## Mg-Hf-Ir-Al compound MgHfIrAl (F4̄3m), cell parameters taken from MgHfIrGa
WC results
mean density of states in a window of roughly ±0.2 eV centred on E_F: 0.229 states/eV per atom
mean carrier speed at the Fermi energy: 3.182 10⁵ m/s